Q: What does optB88-vdW//rev-vdW-DF2 give for the elementary step CH3CCH* + * → CH3CC* + H* on Mo5Si3(110) with Si termination (remark: not checked against measurements)?
A: The ΔE_rxn (species adsorbed separately) is 0.35 eV.

Task: estimate the HSE06 on r2SCAN geometries (VASP) result for B on Al's site at the intrinsic stacking fault on (111) in AlP (F-43m) (charge 0, relative to its site in the bulk) (remark: not checked against measurements).
Answer: segregation energy in a hexagonally stacked layer 0.4 Å from the fault centre towards the cation face 0.026 eV, segregation energy E_seg (negative if favourable) in locally hexagonal stacking, 2.8 Å from the fault centre on the anion-face side 0.048 eV and site energy at 3.6 Å from the fault center toward the cation face (cubic stacking) -0.014 eV

Q: What does r2SCAN+rVV10 give for the reaction EtI → I* + C2H5* (EtI = iodoethane) on clean Mo(110) surface (1.12 nm² supercell) (remark: not checked against measurements)?
A: The ΔEr for forming the adsorbed products from the non-interacting reactants is -3.74 eV.

Q: What does CCSD(T)//ωB97X-D3(BJ) give for the gas-phase DEA pathway of MoF3(NH2) with MoF3⁻ as the ionic fragment and NH2 as the neutral fragment (remark: not checked against measurements; a ground state's spin is unsure)?
A: The 0 K thermochemical threshold energy is 1.60 eV.

Task: estimate the DFT-r2SCAN result for a free-standing (110) slab, 0.7 nm thick, of Ta (No. 229) (thickness: 3 atomic layers, adsorbate: O (ordered, top side only), coverage: 6.5 atoms/nm²) (remark: not checked against measurements).
Answer: oxygen adsorption energy ΔE_ads per adatom (referenced to ½ O2, negative if favorable, without zero-point correction) -5.12 eV

Q: What does transition-state theory on rev-vdW-DF2//r2SCAN+rVV10 give for the reaction Ru(tmm)(CO)3 → C7H5O3Ru* + H* (by C-H scission; Ru(tmm)(CO)3 = tricarbonyl(trimethylenemethane)ruthenium) at a full inhibitor layer of benzenethiol (bound by PhSH → C6H5* + S* + ½ H2; 1.9 per nm²) on clean Ru(0001) surface (in-plane cell area 1.57 nm², pressure of the gas 10 Pa) (remark: not checked against measurements; the inhibitors move aside, over an unknown barrier; with estimated vibrations)?
A: The base-10 logarithm of the unimolecular rate constant from the adsorbed state in s⁻¹ at 250 °C is -2.9.

Q: What does DFT-PBEsol give for NiSi (No. 62) (MnP structure with b < a < c, under uniaxial tensile stress in the [110] direction) (remark: not checked against measurements; not well converged with the k-mesh, so an early peak may not be real)?
A: The nominal tensile strain at the stress maximum is 12.5 %.

Task: estimate the DFT (LDA) result for wurtzite Al0.75Sc0.25N with Ga on 25% of the cation sites (stress-free, one quasi-random Al24Sc12Ga12N48 cell) (remark: the same calculation in r2SCAN+rVV10 missed its lab check).
Answer: ε∞,⊥ 5.43 and ion-clamped dielectric constant parallel to c 5.66